BaGaF5 in P212121, #19, (110) surface plane / r²SCAN / surface formation energy: 0.38 J/m2
Nb2Fe3Al in P63/mmc, #194, (0001) surface plane / r²SCAN / surface formation energy: 2.54 J/m2
LaNi4Sb3O12 in P1, (1-10) surface / r²SCAN / surface formation energy: 0.99 J/m2
Ca2Zn15Ga2 in R-3m, (10-11) surface / r²SCAN / surface formation energy: 1.02 J/m2
Ti3VAl2N2 in P3m1, #156, (10-11) surface plane / r²SCAN / surface formation energy: 2.02 J/m2
Ca2Pt4Al3 in Cmce, #64, (150) surface plane / r²SCAN / surface formation energy: 1.28 J/m2
C14 Laves phase Mg2Cu3Si, (21-30) surface plane / r²SCAN / surface formation energy: 1.52 J/m2
Mn2Pd4InSn in R-3m, (01-18) surface / r²SCAN / surface formation energy: 1.17 J/m2
Ba11Sr4MgO16 in I4/mmm, #139, (001) surface plane / r²SCAN / surface formation energy: 0.43 J/m2
Ga4SnSb2Se in I-42m, #121, (110) surface plane / r²SCAN / surface formation energy: 0.53 J/m2
Zr5O2N4 in C2/m, #12, (131) surface plane / r²SCAN / surface formation energy: 1.31 J/m2
MnPt6Zn5 in Cmmm, #65, (111) surface plane / r²SCAN / surface formation energy: 1.82 J/m2
ordered AgInTe0.5Se1.5 in C2, #5, (101) surface plane / r2SCAN+rVV10 / surface formation energy: 0.46 J/m2
TlAg2GaTe4 in I-4, #82, (102) surface plane / r2SCAN+rVV10 / surface formation energy: 0.40 J/m2
SrZn4Ge3 in P4/mmm, #123, (102) surface plane / r²SCAN / surface formation energy: 0.56 J/m2
NaLaPb2 in P4/mmm, (311) surface / r²SCAN / surface formation energy: 0.57 J/m2
Cs2NiAs2 in Cmcm, #63, (010) surface plane, without spin polarization / r²SCAN / surface formation energy: 0.17 J/m2
La5Au2As in Pbam, #55, (110) surface plane / r2SCAN+rVV10 / surface formation energy: 0.91 J/m2
CaY5In3 in P63/mcm, #193, (10-11) surface plane / r²SCAN / surface formation energy: 1.06 J/m2
Rh2FeSn in Fm-3m, #225, (221) surface plane / r²SCAN / surface formation energy: 1.59 J/m2
BaAg4Ga2 in I4/mmm, #139, (211) surface plane / r²SCAN (remark: perhaps lowered by a distortion) / surface formation energy: 0.53 J/m2
Mn5Al in P2/m, #10, (012) surface plane / r²SCAN (remark: perhaps lowered by a distortion) / surface formation energy: 1.78 J/m2
BaSn3S4 in Pm, #6, (110) surface plane / r²SCAN (remark: perhaps lowered by a distortion) / surface formation energy: 0.29 J/m2
Zr3AuS in Cmcm, #63, (130) surface plane / r2SCAN+rVV10 / surface formation energy: 1.42 J/m2